Simulation summary

Ta2V4O9 in P-1 / r2SCAN+U / elastic shear modulus 72 GPa / elastic modulus (E) 185 GPa
LiVO3 in R3c / r2SCAN+rVV10 / elastic shear modulus 51 GPa / elastic modulus (E) 133 GPa
AgGaSi2P4 in I-4 / DFT-r2SCAN / elastic shear modulus 53 GPa / elastic modulus (E) 134 GPa
Sc3C4 in P4/mnc / DFT-r2SCAN / elastic shear modulus 91 GPa / elastic modulus (E) 226 GPa
Ni2RhIr2 in Immm / DFT-r2SCAN / elastic shear modulus 137 GPa / elastic modulus (E) 351 GPa
Li2MgGa in R-3m / DFT-r2SCAN / elastic shear modulus 24 GPa / elastic modulus (E) 58 GPa
BiSbAs2 in P3m1 / r2SCAN+rVV10 / elastic shear modulus 16 GPa / elastic modulus (E) 41 GPa
YOs2Ge2 in I4/mmm / DFT-r2SCAN / elastic shear modulus 70 GPa / elastic modulus (E) 183 GPa
Ba2AuP in Fm-3m / DFT-r2SCAN / elastic shear modulus 23 GPa / elastic modulus (E) 59 GPa
Gd2Au4O9 in P42/mnm / DFT-r2SCAN / elastic shear modulus 27 GPa / elastic modulus (E) 75 GPa
KMgP in P4/nmm / r2SCAN+rVV10 / elastic shear modulus 22 GPa / elastic modulus (E) 56 GPa
Pd2InSb in P4/mmm / DFT-PBEsol / elastic shear modulus 23 GPa / elastic modulus (E) 66 GPa
BiCd2SbI4 in R3m / r2SCAN+rVV10 / elastic shear modulus 10 GPa / elastic modulus (E) 25 GPa
Mg2AgBi2 in C2/m / r2SCAN+rVV10 / elastic shear modulus 12 GPa / elastic modulus (E) 33 GPa
Cs3In6Sb2As4 in Immm / r2SCAN+rVV10 / elastic shear modulus 12 GPa / elastic modulus (E) 31 GPa
Mg2Zr2(TeO6)(BO3)2 in C2 / DFT-r2SCAN / elastic shear modulus 90 GPa / elastic modulus (E) 229 GPa
Li2HgSiSe4 in P-42m / r2SCAN+rVV10 / elastic shear modulus 15 GPa / elastic modulus (E) 40 GPa
Zr2SiS2 in P4/nmm / DFT-r2SCAN / elastic shear modulus 63 GPa / elastic modulus (E) 157 GPa
ScAlSi in Cmcm / DFT-PBEsol / elastic shear modulus 65 GPa / elastic modulus (E) 158 GPa
ScW4C5 in P63/mmc / DFT-r2SCAN / elastic shear modulus 222 GPa / elastic modulus (E) 547 GPa
Lu2BC2 in I4/mmm / DFT-PBEsol / elastic shear modulus 67 GPa / elastic modulus (E) 172 GPa
thortveitite-type Sc2Ge2O7 in C2/m / DFT-r2SCAN / elastic shear modulus 61 GPa / elastic modulus (E) 161 GPa
BaZnSiS4 in Ama2 / r2SCAN+rVV10 / elastic shear modulus 21 GPa / elastic modulus (E) 53 GPa
Sc3HgO in Pm-3m / DFT-r2SCAN / elastic shear modulus 82 GPa / elastic modulus (E) 199 GPa
antiperovskite Mn3CuN / DFT-r2SCAN / elastic shear modulus 99 GPa / elastic modulus (E) 237 GPa
MgMnB2O5 in P-1 / r2SCAN+U / elastic shear modulus 52 GPa / elastic modulus (E) 138 GPa
TiWRe2 in R-3m / DFT-PBEsol / elastic shear modulus 150 GPa / elastic modulus (E) 386 GPa
KPb2Mg2V3O12 in I41/acd / r2SCAN+U / elastic shear modulus 48 GPa / elastic modulus (E) 125 GPa
BeGaAsTe in P3m1 / r2SCAN+rVV10 / elastic shear modulus 44 GPa / elastic modulus (E) 108 GPa
TcAlSi in P4/nmm / DFT-r2SCAN / elastic shear modulus 168 GPa / elastic modulus (E) 396 GPa
Tm5Pb3Ge in P63/mcm / DFT-PBEsol / elastic shear modulus 45 GPa / elastic modulus (E) 112 GPa
NiBeSi in Pnma / DFT-PBEsol / elastic shear modulus 86 GPa / elastic modulus (E) 223 GPa